First-principles data

formula & symmetry & case & method & Ir isomer shift relative to Ir metal [mm/s] \\
\hline
orthorhombic LaIrSn$_{2}$ & Cmcm & Ir-193 Moessbauer spectrometry & r²SCAN & -0.37 \\